According to r2SCAN+rVV10, the (0001) surface of CdAl4Sb4S (space group R3m) (remark: may be polar) has a surface energy σ of 0.9 J m⁻².
According to r2SCAN+rVV10, the (10-14) face of InCdSbTe (space group R3m) has a surface energy σ of 0.6 J m⁻².
According to r²SCAN, the (001) face of GaO (space group Imm2) (remark: may be polar) has a surface energy σ of 1.1 J m⁻².
According to r²SCAN, the (100) face of HfGeO<sub>4</sub> (space group I4<sub>1</sub>/amd) has a surface energy σ of 1.0 J m⁻².
At the r²SCAN level, the (30-31) surface of Ni3Si (space group P63/mmc) (no spin) shows a surface energy σ of 2.2 J m⁻².
According to r²SCAN, the (110) face of TaZrN<sub>3</sub> (space group Pnma) has a surface energy σ of 0.8 J m⁻².
At the r2SCAN+rVV10 level, the (010) face of Cd<sub>4</sub>OS<sub>3</sub> (space group Pmn2<sub>1</sub>) shows a surface energy σ of 0.6 J m⁻².
According to r²SCAN, the (111) face of Ir<sub>3</sub>Ba<sub>2</sub>O<sub>8</sub> (space group C2/m) has a surface energy σ of 0.9 J m⁻².